First-principles data

At the r²SCAN level, S substituting for Ti at the coincidence interface of C54 TiSi2(001) with Ta-terminated WC-type TaN(0001) (solute coverage of one atom per 1.38 nm², surface unit cells matched 7:19, relative rotation 4.2°, -1.2% and -1.8% strain on TaN, a < b < c setting) (remark: this method missed its lab check; an idealized interface, with no sites tried inside the TaN; the host has moments that may be an artifact; the conductor would break within itself first) shows a ΔW_sep per solute atom (Rice-Wang), solute on the TaN fracture surface, negative for embrittlement of -3.90 eV and a ΔW_sep (solute on the TaN fracture surface) of -0.45 J m⁻².
According to r²SCAN, Mg at the fcc Cu Σ13 (320)[001] symmetric tilt boundary (Γ = 1/0.69 atoms/nm²) (remark: only its sign was checked against measurements) has a solute-induced change in the work of separation per solute atom in the Rice-Wang model, solute staying where cleavage leaves it (negative = embrittling) of -0.18 eV and a Δ(2γ_int), solute left at its as-cleaved site of -0.04 J m⁻².
According to RPBE, H at the Σ3 (111)[1-10] symmetric tilt grain boundary in bcc Mo (one solute atom per 0.69 nm²) (remark: only its sign in r2SCAN was checked against measurements) has a Rice-Wang change in cleavage work per impurity atom (negative when embrittling), impurity at its minimum-energy site on either cleaved surface of -0.31 eV.
At the RPBE level, S substituting for Si at the (114)[1-10] symmetric tilt grain boundary in C11b WSi2 (one solute atom per 0.82 nm²) (remark: not checked against measurements) shows a Rice-Wang change in cleavage work per impurity atom (negative when embrittling), impurity at its minimum-energy site on either cleaved surface of -1.71 eV.
At the GGA-PBEsol level, TiSi2 (Strukturbericht C54), (131) twin boundary, As on Si site (Γ = 1/0.73 atoms/nm², orthorhombic axes labelled so that a < b < c) (remark: not checked against measurements) shows a Rice-Wang change in cleavage work per impurity atom (negative when embrittling), impurity at its minimum-energy site on either cleaved surface of -0.71 eV.
According to RPBE, the Ta atom at the [1-100]-axis symmetric tilt grain boundary on the (11-24) plane of hcp Ru (Γ = 1/0.65 atoms/nm²) (remark: only its sign in r2SCAN was checked against measurements) has a solute-induced change in the work of separation per solute atom in the Rice-Wang model, solute staying where cleavage leaves it (negative = embrittling) of 0.16 eV.
At the GGA-PBEsol level, F in fcc Rh at the Σ = 11 symmetric tilt boundary, GB plane (113), rotation axis [1-10] (Γ = 1/0.84 atoms/nm²) (remark: only its sign in r2SCAN was checked against measurements) shows a solute-induced change in the work of separation per solute atom in the Rice-Wang model, solute staying where cleavage leaves it (negative = embrittling) of -2.68 eV.
According to RPBE, substitutional Ru on the Al site at the Σ3 (112)[1-10] symmetric tilt grain boundary of CsCl-type IrAl (Γ = 1/0.88 atoms/nm²) (remark: not checked against measurements) has a Rice-Wang change in cleavage work per impurity atom (negative when embrittling), impurity at its minimum-energy site on either cleaved surface of 0.22 eV.
According to r²SCAN, interfacial F at coincident Ir(111)/TiN(001) (interfacial solute density of one atom per 1.02 nm², 16:11 surface cells in coincidence at 4.3°, TiN side strained by 3.6% and 0.3%) (remark: this method missed its lab check; an idealized interface, with no sites tried inside the TiN) has a ΔW_sep per solute atom (Rice-Wang), solute on the TiN fracture surface, negative for embrittlement of -3.62 eV and a ΔW_sep (solute on the TiN fracture surface) of -0.57 J m⁻².
According to RPBE, NiSi (MnP-type), (011) twin boundary, Ti on Si site (Γ = 1/0.66 atoms/nm²) (remark: not checked against measurements) has a solute-induced change in the work of separation per solute atom in the Rice-Wang model, solute staying where cleavage leaves it (negative = embrittling) of 0.03 eV.
At the RPBE level, substitutional Sn on the Al sublattice at the Σ5 (310)/[001] STGB in θ-CuAl2 (Γ = 1/0.91 atoms/nm²) (remark: not checked against measurements) shows a solute-induced change in the work of separation per solute atom in the Rice-Wang model, solute staying where cleavage leaves it (negative = embrittling) of -0.45 eV.
At the GGA-PBEsol level, the coherent Rh(111)/Ru(0001) interface doped with Cl (solute coverage 1 atom per 0.75 nm², 1:1 coincidence cell, 0° rotation, Ru strained -0.6% and -0.6%) (remark: the same calculation in r2SCAN missed its lab check; an idealized interface, with no sites tried inside the Ru; the conductor would break within itself first) shows a free-surface minus interface segregation energy per solute atom (Rice-Wang, negative = embrittling), with the solute on the Rh fracture surface of -4.78 eV.
According to RPBE+D4, S substituting for Mo at the coincidence interface of tetragonal MoSi2(110) with two sheets of graphene (one solute atom per 0.71 nm², matched at 4:13 surface cells, rotated by 13.9°, graphene strained by 2.1% and 1.8%) (remark: the same calculation in r2SCAN missed its lab check; an idealized interface, with no sites tried inside the graphene) has a ΔW_sep per solute atom (Rice-Wang), solute on the MoSi2 fracture surface, negative for embrittlement of -1.89 eV.
At the GGA-PBEsol level, NiAl (CsCl prototype), Σ5 (310)[001] symmetric tilt GB, Cl on Al site (Γ = 1/0.78 atoms/nm²) (remark: not checked against measurements; a lower, rearranged form isn't counted) shows a solute-induced change in the work of separation per solute atom in the Rice-Wang model, solute staying where cleavage leaves it (negative = embrittling) of -2.59 eV.
At the r²SCAN level, F at the coincidence interface of Cu(111) with N-terminated TiN(111) (one solute atom per 0.66 nm², matched at 4:3 surface cells, rotated by 30°, TiN strained by -2.4% and -2.4%) (remark: this method missed its lab check; an idealized interface, with no sites tried inside the TiN) shows a free-surface minus interface segregation energy per solute atom (Rice-Wang, negative = embrittling), with the solute on the Cu fracture surface of -1.56 eV and a change in the Griffith work of interfacial separation due to the solute (solute on the Cu fracture surface) of -0.38 J m⁻².
At the RPBE level, Al substituting for Co at the coincidence interface of Si-terminated CoSi2(111) with Ru(0001) (solute coverage 1 atom per 0.86 nm², 7:13 coincidence cell, 5.2° rotation, Ru strained 2% and 2%) (remark: the same calculation in r2SCAN missed its lab check; an idealized interface, with no sites tried inside the Ru; the conductor would break within itself first) shows a ΔW_sep per solute atom (Rice-Wang), solute on the CoSi2 fracture surface, negative for embrittlement of 0.25 eV.